Calculated properties

compound & symmetry & system & theory & mobility of electrons at 900 K by AMSET [cm²/(V s)] & mobility of electrons at 900 K by AMSET along the second-best axis [cm²/(V s)] & share of polar phonons in the pure crystal's scattering of electrons at 900 K [%] & rate at which polar phonons scatter electrons in the pure crystal at 900 K [per ps] & mobility with 10¹⁹ electrons per cm³ at 900 K by AMSET [cm²/(V s)] & conductivity with 10¹⁹ electrons per cm³ at 900 K by AMSET [S/cm] \\
\hline
orthorhombic ZnAl$_{2}$GeN$_{4}$ & Pmn2$_{1}$, orthorhombic & temperature: 900, bands: hse06, carriers: electrons, doping: 19 & AMSET without the carriers' screening of phonons (r²SCAN's bands fitted to HSE06's, with spin-orbit coupling) & 43 & 43 & 95 & 130.5 & 32 & 51 \\